Calculations on Ni2TiAl [Fm-3m] with DFT-PBE yield an electronic density of states near the Fermi level (within about 0.4 eV) of 0.768 states/eV per atom.
Calculations on hexagonal zirconium cobalt aluminum antimonide Zr6CoAlSb [P-62m] with DFT-PBEsol yield an electronic density of states near the Fermi level (within about 0.4 eV) of 0.923 states/eV per atom.
With DFT-PBE, we obtain for trigonal HfNbCN [P3m1] an electronic density of states near the Fermi level (within about 0.4 eV) of 0.189 states/eV per atom.
With PBE+D3(BJ), we obtain for neutral Nb on the W site (next to 3 S and 3 Se) in trigonal ordered NbWS2.5Se1.5 [P3m1] (48-site supercell) (remark: doubtful) an electronic density of states near the Fermi level (within about 0.4 eV) of 0.443 states/eV per atom.
With optB88-vdW, we obtain for trigonal ordered Ge0.5SiSn0.5C [P3m1] an electronic density of states near the Fermi level (within about 0.4 eV) of 0.124 states/eV per atom.
With DFT-PBEsol, we obtain for tetragonal Fe-Co-Ga compound Fe2Co3Ga [P4/mmm] an electronic density of states near the Fermi level (within about 0.4 eV) of 0.595 states/eV per atom, a spin polarization around the Fermi energy of -34.78 % and a largest single-site spin moment (m_max) of 2.725 μB.
Calculations on cubic LuH2 with DFT-PBE yield an electronic density of states near the Fermi level (within about 0.4 eV) of 0.195 states/eV per atom.
With DFT-PBEsol, we obtain for orthorhombic Ti-In compound TiIn3 [Imm2] an electronic density of states near the Fermi level (within about 0.4 eV) of 0.547 states/eV per atom, a Drude ħω_p (rms average over x, y and z) of 4.164 eV, a (ρλ)_avg over directions of 18.91 10⁻¹⁶ Ω m² and a mixing energy relative to Ti and In in the P63/mmc structure of -80.14 meV per atom.